Formula & Symmetry & System & Method & Remark & Substitution energy [eV] \\
\hline
WNbS$_2$Se$_2$ & P3m1 & N replacing Se (next to 3 Nb), 1 in every 8 substituted & PET-OMAD-S (machine-learned potential) & doubtful: it includes the strain energy of another functional's geometry & 0.62 \\
Nb$_4$AsP$_3$ & Cc & Ge replacing P (site 2 of 3), 1 in every 12 substituted & GGA-PBE & - & 1.67 \\
MoN & P6$_3$/mmc & Cr replacing Mo (site 1 of 2), 1 in every 16 substituted & GGA-PBE & doubtful & 0.03 \\
SrAg$_4$PbO$_4$ & C2 & Cl replacing O (3-fold site), 1 in every 12 substituted & GGA-PBEsol & - & 1.39 \\
Sc2InAlN4 & Pmm2 & Ga substituting for Al, 1 in 4 & LDA & doubtful: it includes the strain energy of another functional's geometry & 2.09 \\
BN & - & S substituting for N in a sheet, 1 in 16 & MACE-MPA-0 (machine-learned potential) & - & 3.35 \\
alpha-Al & - & Zn at a substitutional site, 1 in every 27 substituted & GGA-PBE & doubtful: it includes the strain energy of another functional's geometry & 0.02 \\
ScInN2 & R-3m & Pb substituting for In, under -2% of biaxial strain in the (0001) plane ({111} on the underlying cubic axes), 1 in 7 & r2SCAN+rVV10 & doubtful: it includes the strain energy of another functional's geometry & 2.96 \\
SnSi$_3$Ge$_4$ & P1 & C replacing Ge (site 1 of 4), 1 in every 16 substituted & vdW-DF-cx & doubtful: it includes the strain energy of another functional's geometry & 1.86 \\
2H-AlN & - & Si replacing N, 1 in every 18 substituted & SevenNet-0 (machine-learned potential) & - & 7.43 \\
PtPdSi$_2$ & P2$_1$/m & As replacing Si (site 1 of 2), -3% biaxial strain in the (010) plane (indexed on the ordered cell), 1 in 16 & PET-OMAD-S (machine-learned potential) & - & 0.93 \\
In$_3$P$_2$As & I$\bar{4}$m2 & Te replacing As, 1 in every 5 substituted & GGA-PBEsol & - & 0.66 \\